{"compound": "Y3SiF5", "space_group": "P-62m", "system": "neutral Y vacancy defect (Vac(Y)), 27-atom cell, from the pure elements", "method": "DFT (PBEsol)", "ΔEf [eV]": 2.02}
{"compound": "monoclinic ZrO2", "space_group": "P21/c", "system": "(010) surface, 13.1 Å film", "method": "DFT (PBE)", "E_surf [J/m^2]": 2.19, "experimental value": "ZrO2 (monoclinic, P21/c): mean surface energy 1.9 J/m² (surface enthalpy, derived from experimental data)"}
{"compound": "SnGeSe4", "system": "Ge-site In (In(Ge)) in a sheet, 25% In", "method": "DFT (PBE)", "electron work function [eV]": 5.91}
{"compound": "(10-10) 3R-CrAgO2 surface", "system": "4.4 Å film", "method": "optB88-vdW", "remark": "not the ground state", "largest atomic spin magnetic moment [Bohr magnetons]": 3.839}
{"compound": "(11-20) CrNaSe2 surface", "space_group": "R-3m", "system": "7.4 Å film", "method": "PBEsol0", "net magnetic moment μ [μ_B/atom]": 0.75}
{"compound": "Sb4SeTe5", "space_group": "P2/m", "system": "sheet, 1 layer", "method": "r²SCAN+D3(BJ)", "remark": "doubtful", "cleavage energy Ecl [J/m^2]": 0.32}
{"compound": "(100) SnCoAg2 surface", "space_group": "P4/nmm", "system": "4.1 Å film", "method": "DFT (PBEsol)", "E_surf [J/m^2]": 1.23}
{"compound": "Cs6Cl5Br", "space_group": "Cmmm", "method": "DFT (PBEsol)", "polycrystalline shear modulus in the Voigt-Reuss-Hill approximation [GPa]": 10.77, "E_VRH [GPa]": 27.05}
{"compound": "AlNaKCsH6", "space_group": "F-43m", "method": "PBEsol+D3(BJ)", "mh* (harmonic average over directions) [mₑ]": 0.946, "polycrystalline shear modulus in the Voigt-Reuss-Hill approximation [GPa]": 24.35, "E_VRH [GPa]": 58.00, "largest normal-mode wavenumber at the simulation cell's Brillouin-zone center [cm-1]": 1519, "excess enthalpy over a mechanical mixture of Fm-3m Cs2NaAlH6 and Fm-3m K2NaAlH6 [meV/atom]": 9.922, "Poisson's ratio (Voigt–Reuss–Hill average)": 0.191}
{"compound": "(100) AlGa2NAs2 surface", "space_group": "Imm2", "system": "3.7 Å film", "method": "DFT (PBEsol)", "calculated electronic band gap [eV]": 0.38}
{"compound": "InCs6As3", "space_group": "P2_1/m", "method": "rev-vdW-DF2", "remark": "doubtful: it includes the strain energy of another functional's geometry", "E_f [eV atom⁻¹]": -0.43}
{"compound": "W4Ge3Si5", "space_group": "Amm2", "system": "neutral W vacancy defect (Vac(W)) (next to 1 Ge and 9 Si), 24-atom cell, from the pure elements", "method": "r2SCAN meta-GGA", "ΔEf [eV]": 3.42}
{"compound": "(11-20) InGaY2N4 surface", "space_group": "R-3m", "system": "8.4 Å film", "method": "HSEsol", "calculated minimum vertical band gap [eV]": 1.674}
{"compound": "TaMoS2Te2", "space_group": "P-6m2", "system": "neutral Mo interstitial, 24-atom cell, from the pure elements", "method": "DFT-LDA", "remark": "doubtful: it includes the strain energy of another functional's geometry", "ΔEf [eV]": 1.53}
{"compound": "Ti", "system": "slab cut parallel to the (10-10) plane, about 14 Å thick, with Nb for the outermost Ti", "method": "DFT (PBE)", "calculated electronic band gap [eV]": 0.00}
{"compound": "Ge4STe3", "space_group": "Pm", "system": "Ge-site In (In(Ge)) (site 3 of 4), under +4.5% of biaxial strain in the (010) plane ({11-20} on the underlying hexagonal axes), 25% In", "method": "rev-vdW-DF2", "unit-cell parameter a [angstrom]": 4.498, "b [angstrom]": 4.057, "cell length c [angstrom]": 12.44, "avg. dopant–NN distance [angstrom]": 2.726, "atomic volume change ΔΩ/Ω0 [%]": 0.412}
{"compound": "Hf3Si3N8", "space_group": "R3", "system": "neutral Si vacancy defect (Vac(Si)), 28-atom cell, from the pure elements", "method": "WC", "remark": "doubtful: it includes the strain energy of another functional's geometry", "ΔEf [eV]": 7.54}
{"compound": "(100) pyrite PdSe2 surface", "system": "6.2 Å film", "method": "DFT (PBEsol)", "density of states N(E) averaged over approximately EF ± 0.2 eV [states/eV per atom]": 0.264}
{"compound": "(100) tetragonal GeO2 surface", "system": "8.9 Å film", "method": "rigid-ion Morse (force field)", "E_surf [J/m^2]": 2.10}
{"compound": "CrTiH", "space_group": "Amm2", "method": "PET-OMat-S (machine-learned potential)", "remark": "without LO-TO splitting", "highest Γ-point phonon frequency [cm-1]": 1711}
{"compound": "ZrSiN2O", "space_group": "Cm", "method": "MACE-MPA-0 (machine-learned potential)", "E_f [eV atom⁻¹]": -1.72}
{"compound": "LaNi2Ge2", "space_group": "I4/mmm", "method": "r²SCAN+rVV10", "density of states N(E) averaged over approximately EF ± 0.2 eV [states/eV per atom]": 0.738}
{"compound": "ZrHf2Se6", "space_group": "P-3m1", "system": "Zr-site Ta (Ta(Zr)), 1 in 4", "method": "PBE+D3(BJ)", "calculated E_LUMO − E_HOMO [eV]": 0.000}
{"compound": "PbS", "system": "(110) film, about 8 Å thick, with Ge for the outermost Pb", "method": "rev-vdW-DF2", "average distance from each atom to its closest neighbor [angstrom]": 2.642, "distance between the outermost atomic planes [angstrom]": 5.875, "first-neighbor distance from a substitutional site to the film's host atoms [angstrom]": 2.554}
{"compound": "delafossite CuLaO2", "system": "neutral O vacancy defect (Vac(O)), 32-atom cell, from the pure elements", "method": "SevenNet-0 (machine-learned potential)", "ΔEf [eV]": 4.84}
{"compound": "(001) rock salt HfN surface", "space_group": "Fm-3m", "system": "11.2 Å film", "method": "DFT (PBEsol)", "average distance from each atom to its closest neighbor [angstrom]": 2.206, "z_max − z_min of the slab's atomic positions [angstrom]": 9.147, "shortest interatomic distance d_min [angstrom]": 2.147}
{"compound": "W2S3Se", "space_group": "Cm", "system": "sheet, 3 layers", "method": "optB88-vdW", "remark": "doubtful", "ionization potential [eV]": 4.44}
{"compound": "MoSe2", "system": "neutral Mo vacancy defect (Vac(Mo)) in a sheet, under -1% of biaxial strain in its plane, 36-atom cell", "method": "DFT (PBEsol)", "electron work function [eV]": 4.98}
{"compound": "GdYSb2", "space_group": "R-3m", "system": "Zr substituting for Gd, 1 in 7", "method": "DFT (PBE)", "unit-cell parameter a [angstrom]": 4.386, "cell length c [angstrom]": 21.47, "average distance from the impurity site to the 6 nearest atoms [angstrom]": 3.005, "atomic volume change ΔΩ/Ω0 [%]": -1.711}
{"compound": "Al2GaIn2As5", "space_group": "R3m", "method": "PET-OMAD-S+D3(BJ) (machine-learned potential)", "remark": "without LO-TO splitting", "highest Γ-point phonon frequency [cm-1]": 374}
{"compound": "NbSe2", "system": "neutral Se vacancy in a sheet, under +2.4% of biaxial strain in its plane, 36-atom cell", "method": "DFT (PBEsol)", "electron work function [eV]": 5.45}
{"compound": "SnPbS3", "space_group": "R3m", "system": "Pb-site In (In(Pb)), under +0.8% of biaxial strain in the (0001) plane (on the ordered crystal's own axes), 25% In", "method": "rev-vdW-DF2", "unit-cell parameter a [angstrom]": 3.858, "cell length c [angstrom]": 27.67, "average distance from the impurity site to the 3 nearest atoms [angstrom]": 2.530, "atomic volume change ΔΩ/Ω0 [%]": -2.706}